First-principles data

| formula | symmetry | system | theory | result |
|---|---|---|---|---|
| Cd₃PbTa₄O₁₄ | R3̄m | - | r2SCAN | formation energy -2.54 eV per atom |
| Ba₄InO | - | thin film exposing the (001) face, ~9 Å thick, indexed on the ordered crystal's axes | LDA | density of states within about 0.2 eV of the Fermi level 1.269 states/eV per atom |
| HfAgZn | - | (11-20) film, about 9 Å thick | BEEF-vdW | work function 4.67 eV |
| BaSrNi₂Pb₆ | Amm2 | - | SCAN | density of states within about 0.4 eV of the Fermi level 0.435 states/eV per atom |